Formula	Space group	System	Method	Calculated band gap [eV]
monoclinic IrPtCo₆Ni₂	Pm	-	HSE06	0.0
tetragonal YCo₂Ge₂(100)	I4/mmm	3.9 Å thick film	HSE06	0.0
orthorhombic ZrSnTe₁₀	Amm2	-	HSE06	0.0
monoclinic Li₂TlAsSeS₃	Cm	-	HSE06	2.1
monoclinic GaAlBAs₃(010)	Cm	3.8 Å thick film	HSE06	2.3
tetragonal Ca₅PdAu₄	P4/mmm	-	HSE06	0.0
tetragonal TaNb₂Mo₅(100)	I4/mmm	9.0 Å thick film	HSE06	0.0
Rb₂NbO₃F	-	(100)-oriented slab, ca. 10 Å thick, outermost rubidium exchanged for cesium	HSEsol	1.7
orthorhombic MnIrCoSi	Imm2	-	PBEsol	0.0
orthorhombic Rh₂Sb(100)	Pnma	11.4 Å thick film	HSE06	0.0
rhombohedral Ag₂TeCl₆	R3̄	two-dimensional structure, thickness 1 layer	HSE06+D3(BJ)	3.6
monoclinic ordered Ga₀.₆Al₀.₄As₀.₅P₀.₃Sb₀.₂	C2	-	B1WC	1.4